Calculated properties

c-BN, Mg_B-Hᵢ pair, charge 0, nearly C3v symmetry, atom: the defect's H, with 1 N as neighbours by DFT (r2SCAN) => H...N separation to the closest acceptor toward which the N-H bond is directed 1.71 Å, R(N···N) to the nearest acceptor faced by the N–H group 2.35 Å, θ(N-H...N) to the closest acceptor in front of the N-H bond 118 °